Formula & Space group & Case & Functional & Remark & LTC at 300 K with the defect modelled as massless and altering only the interatomic force constants [W/(m·K)] \\
\hline
3C-SiC & F-43m & interstitial Cl, charge +1, no free-carrier scattering, 1e20 defects/cm³ & PBEsol (partly with r2SCAN force constants) + T-matrix and Boltzmann transport & the same calculation in r2SCAN missed its lab check on dopants that give free carriers; the defect's scattering is probably a little low; may not be converged in the phonon mesh; from a small supercell, whose images affect the defect strongly & 289 \\